Task: estimate the DFT (LDA) result for monoclinic Rb4IrO4 (C2/m).
Answer: magnetic moment per atom 0.33 μ_B/atom

Task: estimate the DFT (r2SCAN) result for substitutional In on the Cr site (site 1 of 2) in orthorhombic Cr3C2 (Cmcm) (1-in-18 replacement).
Answer: density of states within about 0.4 eV of the Fermi energy 0.712 states/eV per atom